DFT results

Task: estimate the rev-vdW-DF2 result for ZnFeSe2 in P-4m2 (+2% strain applied along the [001] axis).
Answer: mean lateral strain ε_lat -0.365 %

Q: What does r2SCAN give for a freestanding sheet of WSSe (remark: doubtful)?
A: The E_vac − E_VBM is 5.98 eV.

Task: estimate the vdW-DF result for Mg4Ag3Au in Im-3m (-2.25% biaxial strain in the (001) plane).
Answer: mean density of states in a window of roughly ±0.2 eV centred on EF 0.277 states/eV per atom

Q: What does r2SCAN give for perovskite-type RbNbO3 in Amm2 (remark: doubtful: it includes the strain energy of another functional's geometry)?
A: The enthalpy of formation is -2.72 eV/atom.

Task: estimate the PBEsol result for RbLiTaNbO6 in R3 (keeping the KLiTaNbO6 lattice) (remark: doubtful).
Answer: directionally averaged hole effective mass (harmonic mean) 1.849 m_0

Task: estimate the LDA result for SrCaZr2O6 in Imm2 (at p = 15 GPa).
Answer: lowest zone-centre optic mode frequency (negative when imaginary) -88.64 cm⁻¹, average electronic part of the relative permittivity 4.693 and mean long-wavelength refractive index 2.166

Task: estimate the PBEsol result for Ti7IrSi8 in Pm (+0.5% biaxial strain in the (001) plane).
Answer: mean density of states in a window of roughly ±0.4 eV centred on EF 0.493 states/eV per atom, strain energy 0.532 meV/atom and mean in-plane stress σ∥ (positive = tensile) 1.356 GPa

Task: estimate the HSE06@PBE result for SiSbAsO7 in P6_3 (at p = 20 GPa).
Answer: theoretical VBM–CBM gap 4.00 eV